{"compound": "cobalt nickel silicide (CoNiSi2)", "space_group": "Pmn21, #31", "system": "(100) surface, film thickness 7.9 Å", "method": "DFT (PBE)", "density of states within about 0.2 eV of the Fermi level [states/eV per atom]": 0.488}
{"compound": "tungsten molybdenum silicide (WMoSi4)", "system": "thin film exposing the (100) face, film thickness ca. 8 Å, Miller indices {001} in the underlying tetragonal lattice, As substitution at the outermost Si positions", "method": "PW91", "density of states within about 0.2 eV of the Fermi level [states/eV per atom]": 0.698}
{"compound": "CsRbBrI", "space_group": "I4/mmm, #139", "method": "PBE+D4", "electron effective mass [electron masses]": 0.30}
{"compound": "magnesium copper oxide (MgCu2O3)", "space_group": "Pmmn, #59", "system": "(010) surface, film thickness 9.5 Å", "method": "DFT (PBE)", "surface energy [J/m²]": 1.23}